Calculated properties

Task: estimate the r2SCAN with half a core hole result for an O atom (neighbours Ga at 1.83 Å (which has 4 O), Ga at 1.85 Å (4 O), Zn at 2.36 Å (5 O)) in amorphous In-Ga-Zn-O (In:Ga:Zn = 1:3:6) (no defects, quench #5, broadening = 1 eV, energy calibrated to expt. ZnO peak) (remark: not checked against measurements; a learned potential made the glass).
Answer: O K-edge σ_abs at peak 1 of 4 1.24 Mb, X-ray absorption cross-section σ at the 2nd of 4 O K-edge peaks 1.25 Mb, O K-edge XAS peak height (absolute cross section, 3rd of 4 peaks) 0.66 Mb and O K-edge XAS intensity at the top of peak 4 of 4 (as a cross section) 0.47 Mb

Task: estimate the r2SCAN with a full core hole result for an O atom (neighbours Zn at 1.95 Å (which has 4 O), Zn at 2.00 Å (4 O), In at 2.10 Å (5 O), Zn at 2.45 Å (3 O); 3.34 Å from the defect) at an O vacancy (charge 0; the missing O was bonded to 1 In and 2 Zn; nearest metals Zn at 1.6 Å, Zn at 1.6 Å, In at 1.9 Å, Zn at 3.3 Å and Zn at 3.4 Å) in amorphous ternary oxide containing indium and zinc in a mole ratio of 1 to 2 (broadening = 1 eV, energy calibrated to expt. ZnO peak) (remark: not checked against measurements; a learned potential made the glass).
Answer: O K-edge σ_abs at peak 1 of 2 0.96 Mb and X-ray absorption cross-section σ at the 2nd of 2 O K-edge peaks 1.01 Mb

Task: estimate the r2SCAN with half a core hole result for an O atom (neighbours Ga at 1.79 Å (which has 4 O), In at 2.05 Å (5 O), In at 2.22 Å (6 O)) in amorphous In-Ga-Zn oxide (In:Ga:Zn = 4:1:1) (defect-free, quenched sample 5, 1 eV broadening, energy scale calibrated to ZnO's measured peak) (remark: not checked against measurements; a learned potential made the glass).
Answer: O K-edge σ_abs at peak 1 of 3 0.99 Mb, X-ray absorption cross-section σ at the 2nd of 3 O K-edge peaks 0.89 Mb and O K-edge XAS peak height (absolute cross section, 3rd of 3 peaks) 0.50 Mb

Task: estimate the r2SCAN with half a core hole result for an O atom (neighbours Zn at 1.87 Å (which has 4 O), Zn at 2.00 Å (4 O), Zn at 2.04 Å (4 O), Zn at 2.05 Å (4 O)) in amorphous ternary oxide containing gallium and zinc in a mole ratio of 1 to 5 (no defects, quench #7, broadening = 1 eV, energy calibrated to expt. ZnO peak) (remark: not checked against measurements; a learned potential made the glass).
Answer: O K-edge σ_abs at peak 1 of 4 0.99 Mb, X-ray absorption cross-section σ at the 2nd of 4 O K-edge peaks 0.96 Mb, O K-edge XAS peak height (absolute cross section, 3rd of 4 peaks) 0.71 Mb and O K-edge XAS intensity at the top of peak 4 of 4 (as a cross section) 0.78 Mb

Q: What does r2SCAN with a full core hole give for an O atom (neighbours Ga at 1.82 Å (which has 4 O), Ga at 1.86 Å (4 O), In at 2.15 Å (6 O)) in amorphous ternary oxide containing indium and gallium in a mole ratio of 1 to 1 (no defects, quench #5, broadening = 1 eV, energy calibrated to expt. ZnO peak) (remark: not checked against measurements; a learned potential made the glass)?
A: The O K-edge σ_abs at peak 1 of 3 is 0.87 Mb, the X-ray absorption cross-section σ at the 2nd of 3 O K-edge peaks is 1.00 Mb and the O K-edge XAS peak height (absolute cross section, 3rd of 3 peaks) is 0.76 Mb.

Task: estimate the r2SCAN with a full core hole result for an O atom (neighbours In at 2.13 Å (which has 5 O), In at 2.14 Å (5 O), In at 2.14 Å (5 O), In at 2.38 Å (6 O)) in amorphous ternary oxide containing indium and zinc in a mole ratio of 2 to 1 (defect-free quenched model 7 in its rearranged, lower-energy state, convolved with a 1 eV broadening function, energy axis calibrated on the observed ZnO peak) (remark: not checked against measurements; a learned potential made the glass).
Answer: O K-edge σ_abs at peak 1 of 4 1.21 Mb, X-ray absorption cross-section σ at the 2nd of 4 O K-edge peaks 0.68 Mb, O K-edge XAS peak height (absolute cross section, 3rd of 4 peaks) 0.79 Mb and O K-edge XAS intensity at the top of peak 4 of 4 (as a cross section) 0.37 Mb

Q: What does r2SCAN with half a core hole give for an O atom (neighbours Ga at 1.90 Å (which has 4 O), Zn at 2.01 Å (4 O), In at 2.08 Å (5 O), Zn at 2.18 Å (5 O)) in amorphous In-Ga-Zn-O (In:Ga:Zn = 5:1:6) (no defects, quench #5, broadening = 1 eV, energy calibrated to expt. ZnO peak) (remark: not checked against measurements; a learned potential made the glass)?
A: The O K-edge σ_abs at peak 1 of 2 is 1.23 Mb and the X-ray absorption cross-section σ at the 2nd of 2 O K-edge peaks is 0.75 Mb.

Q: What does LAK with a full core hole on r2SCAN geometries give for an O atom (neighbours Zn at 1.93 Å (which has 4 O), Zn at 1.99 Å (4 O), Zn at 2.04 Å (4 O), Zn at 2.07 Å (5 O)) in amorphous ternary oxide containing indium and zinc in a mole ratio of 1 to 5 (no defects, quench #2, broadening = 1 eV, energy calibrated to expt. ZnO peak) (remark: not checked against measurements; a learned potential made the glass)?
A: The O K-edge σ_abs at peak 1 of 4 is 0.90 Mb, the X-ray absorption cross-section σ at the 2nd of 4 O K-edge peaks is 0.93 Mb, the O K-edge XAS peak height (absolute cross section, 3rd of 4 peaks) is 0.61 Mb and the O K-edge XAS intensity at the top of peak 4 of 4 (as a cross section) is 0.38 Mb.

Q: What does r2SCAN with a full core hole give for an O atom (of a hydroxyl; neighbours Zn at 1.95 Å (which has 5 O), In at 2.10 Å (6 O); H at 0.983 Å; 0.98 Å from the defect) at interstitial H (charge +1; as a hydroxyl; nearest metals Zn at 2.3 Å, In at 2.6 Å, Ga at 2.8 Å, Zn at 2.9 Å and Ga at 2.9 Å) in amorphous In-Ga-Zn-O (In:Ga:Zn = 1:3:2) (broadening = 1 eV, energy calibrated to expt. ZnO peak) (remark: not checked against measurements; a learned potential made the glass; includes a lasting rearrangement of the glass)?
A: The O K-edge XAS cross section at the maximum of the sole peak is 1.44 Mb.

Q: What does LAK with a full core hole on r2SCAN geometries give for an O atom (neighbours Ga at 1.84 Å (which has 4 O), In at 2.11 Å (6 O), In at 2.14 Å (5 O); 2.73 Å from the defect) at an O vacancy (charge 0; the missing O was bonded to 1 In and 2 Ga; nearest metals In at 1.7 Å, Ga at 1.8 Å, Ga at 2.6 Å, Ga at 3.1 Å and In at 3.8 Å) in amorphous In-Ga-Zn-O (In:Ga:Zn = 3:2:1) (broadening = 1 eV, energy calibrated to expt. ZnO peak) (remark: not checked against measurements; a learned potential made the glass)?
A: The O K-edge σ_abs at peak 1 of 5 is 1.08 Mb, the X-ray absorption cross-section σ at the 2nd of 5 O K-edge peaks is 0.82 Mb, the O K-edge XAS peak height (absolute cross section, 3rd of 5 peaks) is 0.52 Mb, the O K-edge XAS intensity at the top of peak 4 of 5 (as a cross section) is 0.51 Mb and the O K-edge XAS intensity at the top of peak 5 of 5 (as a cross section) is 0.37 Mb.

Task: estimate the r2SCAN with half a core hole result for an O atom (neighbours In at 2.15 Å (which has 5 O), In at 2.17 Å (6 O), In at 2.18 Å (5 O), Zn at 2.24 Å (5 O)) in amorphous In-Zn oxide (In:Zn = 5:1) (defect-free, quenched sample 1, 1 eV broadening, energy scale calibrated to ZnO's measured peak) (remark: not checked against measurements; a learned potential made the glass).
Answer: O K-edge σ_abs at peak 1 of 3 1.02 Mb, X-ray absorption cross-section σ at the 2nd of 3 O K-edge peaks 1.01 Mb and O K-edge XAS peak height (absolute cross section, 3rd of 3 peaks) 0.74 Mb

Q: What does r2SCAN with a full core hole give for an O atom (neighbours Ga at 1.96 Å (which has 5 O), In at 2.16 Å (6 O), In at 2.21 Å (6 O), In at 2.26 Å (5 O)) in a-InGaZnO₄ (cooling rate 3 K/ps) (no defects, quench #6, broadening = 1 eV, energy calibrated to expt. ZnO peak) (remark: not checked against measurements; a learned potential made the glass)?
A: The O K-edge σ_abs at peak 1 of 3 is 1.31 Mb, the X-ray absorption cross-section σ at the 2nd of 3 O K-edge peaks is 0.77 Mb and the O K-edge XAS peak height (absolute cross section, 3rd of 3 peaks) is 0.62 Mb.